Relaxed structures from a DFT study of the etch step (*Ge)GeH2Cl + HF(g) → *GeH + GeH2ClF(g) (HF breaking the last Ge-Ge back bond) on Ge(111), with one H on each top Ge atom

They can include metastable forms, forms that only their symmetry keeps from distorting, and reference structures, such as a clean host or a free molecule. Many lattices were held, and may come from another functional. Learned potentials proposed many of the starting structures, and made any amorphous part.

A slab (1 Cl, 1 F, 55 Ge and 20 H atoms), relaxed in r2SCAN+rVV10 with the first 27 atoms held:
77
Lattice="11.9997 0 0 -5.9999 10.3921 0 0 0 27.5" pbc="T T F"
H 0 0 6
H 4 0 6
H 8 0 6
H -2 3.464 6
H 2 3.464 6
H 6 3.464 6
H -4 6.928 6
H 0 6.928 6
H 4 6.928 6
Ge 0 0 7.541
Ge 4 0 7.541
Ge 8 0 7.541
Ge -2 3.464 7.541
Ge 2 3.464 7.541
Ge 6 3.464 7.541
Ge -4 6.928 7.541
Ge 0 6.928 7.541
Ge 4 6.928 7.541
Ge 0 2.309 8.358
Ge 4 2.309 8.358
Ge 8 2.309 8.358
Ge -2 5.773 8.358
Ge 2 5.773 8.358
Ge 6 5.773 8.358
Ge -4 9.237 8.358
Ge 0 9.237 8.358
Ge 4 9.237 8.358
Ge 0.001 2.308 10.795
Ge 4.004 2.308 10.798
Ge 8.001 2.307 10.795
Ge -1.999 5.774 10.79
Ge 2.005 5.768 10.802
Ge 5.996 5.765 10.797
Ge -3.995 9.238 10.788
Ge 0.004 9.236 10.795
Ge 3.998 9.239 10.796
Ge 2.004 1.151 11.608
Ge 6.004 1.151 11.618
Ge 10.002 1.154 11.62
Ge 0 4.618 11.61
Ge 4.001 4.611 11.641
Ge 8.004 4.617 11.606
Ge -1.997 8.082 11.606
Ge 2.003 8.078 11.621
Ge 6.005 8.081 11.591
Ge 2.007 1.151 14.048
Ge 8.002 4.612 14.046
Ge -1.994 8.088 14.045
Ge 6.018 8.085 14.03
Ge 6.001 1.152 14.062
Ge 10.002 1.155 14.065
Ge 0 4.618 14.051
Ge 4.005 4.591 14.097
Ge 1.991 8.085 14.072
Ge -1.996 3.466 14.847
Ge -3.987 6.922 14.825
Ge 4.014 6.927 14.812
Ge -5.991 10.389 14.833
Ge 8.004 0.003 14.858
Ge 1.983 3.449 14.853
Ge 6.023 3.454 14.866
Ge -0.009 6.922 14.85
Ge -1.997 10.39 14.852
H 8.004 0.001 16.408
H 1.928 3.404 16.394
H 6.072 3.449 16.409
H -1.994 3.472 16.397
H -3.994 6.929 16.376
H -0.039 6.933 16.395
H -5.978 10.371 16.384
H -2 10.382 16.4
Ge 4.198 7.032 17.224
H 5.364 6.243 17.82
H 4.143 8.44 17.818
F 4.036 3.456 17.994
H 3.436 4.17 18.1
Cl 2.42 6.047 18.091

A slab (1 Cl, 1 F, 55 Ge and 20 H atoms), relaxed in r2SCAN+rVV10 with the first 27 atoms held:
77
Lattice="11.9997 0 0 -5.9999 10.3921 0 0 0 27.5" pbc="T T F"
H 0 0 6
H 4 0 6
H 8 0 6
H -2 3.464 6
H 2 3.464 6
H 6 3.464 6
H -4 6.928 6
H 0 6.928 6
H 4 6.928 6
Ge 0 0 7.541
Ge 4 0 7.541
Ge 8 0 7.541
Ge -2 3.464 7.541
Ge 2 3.464 7.541
Ge 6 3.464 7.541
Ge -4 6.928 7.541
Ge 0 6.928 7.541
Ge 4 6.928 7.541
Ge 0 2.309 8.358
Ge 4 2.309 8.358
Ge 8 2.309 8.358
Ge -2 5.773 8.358
Ge 2 5.773 8.358
Ge 6 5.773 8.358
Ge -4 9.237 8.358
Ge 0 9.237 8.358
Ge 4 9.237 8.358
Ge -0.001 2.312 10.795
Ge 3.999 2.31 10.793
Ge 7.999 2.309 10.794
Ge -2 5.774 10.794
Ge 1.996 5.774 10.794
Ge 6.001 5.778 10.796
Ge -4.001 9.238 10.796
Ge -0.001 9.24 10.793
Ge 4.002 9.238 10.798
Ge 2 1.155 11.609
Ge 5.999 1.156 11.612
Ge 10.001 1.155 11.613
Ge 0 4.619 11.618
Ge 4 4.619 11.604
Ge 8.001 4.618 11.609
Ge -1.998 8.083 11.611
Ge 1.999 8.084 11.608
Ge 6.002 8.084 11.629
Ge 4.002 4.61 14.044
Ge 1.998 8.083 14.049
Ge 2.003 1.156 14.052
Ge 5.997 1.157 14.055
Ge 10 1.157 14.058
Ge 0 4.621 14.062
Ge 8.004 4.615 14.051
Ge -1.993 8.085 14.054
Ge 6.007 8.078 14.076
Ge 0.004 0.003 14.841
Ge 4.001 0 14.844
Ge 7.999 0 14.836
Ge 2.002 3.464 14.843
Ge 6.004 3.466 14.843
Ge -3.984 6.92 14.842
Ge 3.996 6.917 14.814
Ge -1.997 3.464 14.852
Ge 0.005 6.929 14.852
H 0.018 0.027 16.394
H 2.015 3.457 16.392
H 6.001 3.472 16.393
H 9.999 3.46 16.402
H -3.965 6.907 16.393
H 0.021 6.94 16.402
H 3.971 6.872 16.355
H -1.997 10.389 16.395
H 1.996 10.39 16.387
H 6.181 7.927 17.896
H 3.905 9.182 17.878
Ge 4.872 8.254 18.596
F 4.046 6.753 18.88
Cl 5.279 9.029 20.541

A slab (1 Cl, 1 F, 55 Ge and 20 H atoms), relaxed in r2SCAN+rVV10 with the first 27 atoms held:
77
Lattice="11.9997 0 0 -5.9999 10.3921 0 0 0 27.5" pbc="T T F"
H 0 0 6
H 4 0 6
H 8 0 6
H -2 3.464 6
H 2 3.464 6
H 6 3.464 6
H -4 6.928 6
H 0 6.928 6
H 4 6.928 6
Ge 0 0 7.541
Ge 4 0 7.541
Ge 8 0 7.541
Ge -2 3.464 7.541
Ge 2 3.464 7.541
Ge 6 3.464 7.541
Ge -4 6.928 7.541
Ge 0 6.928 7.541
Ge 4 6.928 7.541
Ge 0 2.309 8.358
Ge 4 2.309 8.358
Ge 8 2.309 8.358
Ge -2 5.773 8.358
Ge 2 5.773 8.358
Ge 6 5.773 8.358
Ge -4 9.237 8.358
Ge 0 9.237 8.358
Ge 4 9.237 8.358
Ge 0.001 2.309 10.791
Ge 4.002 2.312 10.796
Ge 7.997 2.307 10.795
Ge -2.001 5.772 10.794
Ge 1.999 5.778 10.8
Ge 5.998 5.77 10.795
Ge -3.996 9.241 10.789
Ge 0.002 9.238 10.798
Ge 3.992 9.236 10.796
Ge 2.003 1.155 11.608
Ge 5.999 1.154 11.622
Ge 10.002 1.154 11.605
Ge 0.002 4.616 11.61
Ge 3.998 4.619 11.623
Ge 7.999 4.616 11.612
Ge -2 8.082 11.607
Ge 1.997 8.082 11.638
Ge 6.003 8.084 11.592
Ge 2.009 1.152 14.048
Ge 9.997 1.151 14.043
Ge -0.001 4.614 14.05
Ge -1.998 8.083 14.047
Ge 6.015 8.09 14.028
Ge 6 1.149 14.067
Ge 3.998 4.601 14.072
Ge 8 4.613 14.055
Ge 1.98 8.092 14.093
Ge 0.003 0.003 14.827
Ge -1.996 3.457 14.835
Ge -3.994 6.925 14.829
Ge 4.008 6.93 14.807
Ge 8.007 0.013 14.865
Ge 1.991 3.454 14.853
Ge 6.007 3.458 14.857
Ge -0.017 6.913 14.856
Ge -1.999 10.385 14.853
H 8.034 0.05 16.407
H 1.989 3.422 16.399
H -1.991 3.453 16.385
H 6.014 3.457 16.407
H -4 6.935 16.38
H -0.074 6.885 16.397
H -5.991 10.38 16.378
H -2.004 10.378 16.401
Ge 4.224 7.034 17.213
H 5.415 6.264 17.785
H 4.163 8.441 17.807
F 1.012 8.69 18.01
Cl 2.485 6.022 18.128
H 1.364 7.829 18.133

A slab (1 Cl, 1 F, 55 Ge and 20 H atoms), relaxed in r2SCAN+rVV10 with the first 27 atoms held:
77
Lattice="11.9997 0 0 -5.9999 10.3921 0 0 0 27.5" pbc="T T F"
H 0 0 6
H 4 0 6
H 8 0 6
H -2 3.464 6
H 2 3.464 6
H 6 3.464 6
H -4 6.928 6
H 0 6.928 6
H 4 6.928 6
Ge 0 0 7.541
Ge 4 0 7.541
Ge 8 0 7.541
Ge -2 3.464 7.541
Ge 2 3.464 7.541
Ge 6 3.464 7.541
Ge -4 6.928 7.541
Ge 0 6.928 7.541
Ge 4 6.928 7.541
Ge 0 2.309 8.358
Ge 4 2.309 8.358
Ge 8 2.309 8.358
Ge -2 5.773 8.358
Ge 2 5.773 8.358
Ge 6 5.773 8.358
Ge -4 9.237 8.358
Ge 0 9.237 8.358
Ge 4 9.237 8.358
Ge -0.001 2.312 10.795
Ge 4.001 2.31 10.796
Ge 7.997 2.303 10.79
Ge -1.992 5.766 10.795
Ge 2.001 5.773 10.802
Ge 5.997 5.771 10.798
Ge -4.001 9.235 10.789
Ge 0.007 9.237 10.796
Ge 3.998 9.233 10.798
Ge 2 1.15 11.599
Ge 5.999 1.153 11.618
Ge 9.999 1.152 11.605
Ge 0.007 4.617 11.635
Ge 4.001 4.618 11.631
Ge 8.002 4.612 11.598
Ge -1.998 8.081 11.591
Ge 2.003 8.078 11.634
Ge 6.003 8.081 11.617
Ge 1.997 1.156 14.033
Ge 9.994 1.151 14.044
Ge 8.003 4.588 14.038
Ge -1.977 8.089 14.023
Ge 5.995 1.152 14.063
Ge 0.006 4.617 14.083
Ge 3.997 4.618 14.083
Ge 2 8.082 14.087
Ge 6.002 8.096 14.069
Ge 0 0.02 14.84
Ge 10.005 3.453 14.848
Ge -3.973 6.91 14.773
Ge -2.012 10.388 14.832
Ge 7.998 0.005 14.854
Ge 2.001 3.446 14.859
Ge 6.001 3.461 14.856
Ge -0.008 6.927 14.862
Ge 4.013 6.932 14.873
H -3.885 6.835 16.341
H 8.007 0.021 16.403
H -0.009 0.06 16.382
H 2.003 3.374 16.4
H 9.981 3.445 16.397
H 6.031 3.461 16.405
H -0.076 6.966 16.403
H -2.017 10.368 16.382
Ge 4.069 6.947 17.303
H 7.356 7.847 17.266
F 6.775 8.406 17.745
Cl 2.254 5.916 17.945
H 5.205 6.119 17.898
H 3.972 8.334 17.93

A slab (1 Cl, 1 F, 55 Ge and 20 H atoms), relaxed in r2SCAN+rVV10 with the first 27 atoms held:
77
Lattice="11.9997 0 0 -5.9999 10.3921 0 0 0 27.5" pbc="T T F"
H 0 0 6
H 4 0 6
H 8 0 6
H -2 3.464 6
H 2 3.464 6
H 6 3.464 6
H -4 6.928 6
H 0 6.928 6
H 4 6.928 6
Ge 0 0 7.541
Ge 4 0 7.541
Ge 8 0 7.541
Ge -2 3.464 7.541
Ge 2 3.464 7.541
Ge 6 3.464 7.541
Ge -4 6.928 7.541
Ge 0 6.928 7.541
Ge 4 6.928 7.541
Ge 0 2.309 8.358
Ge 4 2.309 8.358
Ge 8 2.309 8.358
Ge -2 5.773 8.358
Ge 2 5.773 8.358
Ge 6 5.773 8.358
Ge -4 9.237 8.358
Ge 0 9.237 8.358
Ge 4 9.237 8.358
Ge 0.002 2.313 10.795
Ge 4.002 2.309 10.798
Ge 7.995 2.306 10.797
Ge -1.998 5.769 10.795
Ge 1.998 5.77 10.796
Ge 5.999 5.769 10.794
Ge -3.996 9.237 10.788
Ge -0.002 9.241 10.796
Ge 3.998 9.237 10.793
Ge 2.002 1.152 11.606
Ge 5.999 1.153 11.637
Ge 10.002 1.155 11.609
Ge 0.002 4.618 11.63
Ge 4 4.618 11.621
Ge 8.002 4.615 11.611
Ge -1.999 8.079 11.605
Ge 1.998 8.079 11.607
Ge 6.004 8.082 11.594
Ge 2.01 1.154 14.042
Ge -1.993 8.085 14.044
Ge 6.016 8.083 14.03
Ge 5.988 1.158 14.089
Ge 10.017 1.159 14.052
Ge 0.004 4.615 14.078
Ge 3.999 4.606 14.07
Ge 8 4.614 14.053
Ge 1.996 8.061 14.053
Ge -3.987 6.926 14.829
Ge 4.018 6.928 14.826
Ge -5.984 10.387 14.83
Ge 2.016 10.38 14.804
Ge 1.999 3.45 14.86
Ge 6.007 3.471 14.867
Ge 9.998 3.463 14.854
Ge -0.008 6.926 14.86
Ge -2.008 10.382 14.859
H 2.004 3.399 16.403
H 6.015 3.495 16.412
H 9.993 3.45 16.403
H -3.992 6.934 16.379
H -0.021 6.957 16.405
H 2.077 10.346 16.37
H -5.98 10.377 16.381
H -2.033 10.364 16.403
Ge 4.132 7.054 17.242
H 6.874 0.63 17.279
F 6.167 1.054 17.717
H 5.393 6.428 17.838
H 3.948 8.478 17.772
Cl 2.468 5.921 18.061

A slab (1 Cl, 1 F, 55 Ge and 20 H atoms), relaxed in r2SCAN+rVV10 with the first 27 atoms held:
77
Lattice="11.9997 0 0 -5.9999 10.3921 0 0 0 27.5" pbc="T T F"
H 0 0 6
H 4 0 6
H 8 0 6
H -2 3.464 6
H 2 3.464 6
H 6 3.464 6
H -4 6.928 6
H 0 6.928 6
H 4 6.928 6
Ge 0 0 7.541
Ge 4 0 7.541
Ge 8 0 7.541
Ge -2 3.464 7.541
Ge 2 3.464 7.541
Ge 6 3.464 7.541
Ge -4 6.928 7.541
Ge 0 6.928 7.541
Ge 4 6.928 7.541
Ge 0 2.309 8.358
Ge 4 2.309 8.358
Ge 8 2.309 8.358
Ge -2 5.773 8.358
Ge 2 5.773 8.358
Ge 6 5.773 8.358
Ge -4 9.237 8.358
Ge 0 9.237 8.358
Ge 4 9.237 8.358
Ge -0.005 2.311 10.799
Ge 4.002 2.313 10.794
Ge 8.006 2.304 10.798
Ge -1.996 5.77 10.796
Ge 1.996 5.771 10.798
Ge 6.001 5.767 10.794
Ge -3.997 9.243 10.786
Ge -0.002 9.24 10.792
Ge 3.997 9.242 10.795
Ge 2.002 1.159 11.602
Ge 6.002 1.156 11.614
Ge 10.003 1.152 11.642
Ge 0.001 4.617 11.632
Ge 3.999 4.621 11.621
Ge 8.004 4.614 11.611
Ge -2 8.083 11.602
Ge 1.998 8.081 11.606
Ge 6.004 8.082 11.585
Ge 2.009 1.16 14.04
Ge -1.995 8.086 14.041
Ge 6.021 8.093 14.019
Ge 5.998 1.158 14.057
Ge 10.003 1.153 14.097
Ge -0.002 4.618 14.079
Ge 3.998 4.612 14.07
Ge 8.007 4.614 14.053
Ge 1.984 8.089 14.051
Ge 4 -0.001 14.838
Ge -3.992 6.926 14.823
Ge 4.011 6.945 14.794
Ge -5.977 10.387 14.835
Ge -1.999 3.466 14.869
Ge 1.998 3.457 14.858
Ge 6.006 3.467 14.85
Ge -0.008 6.929 14.855
Ge 1.992 10.389 14.857
H 2.015 3.416 16.403
H -2.009 3.482 16.415
H 6.007 3.466 16.4
H -3.997 6.937 16.374
H -0.03 6.959 16.4
H -5.919 10.337 16.381
H -2.003 10.385 16.387
H 1.953 10.358 16.404
Ge 4.148 7.076 17.21
H 4.018 8.524 17.737
H 5.396 6.456 17.845
F 10.044 0.856 17.93
H 3.997 10.322 17.887
Cl 2.46 6.039 18.098
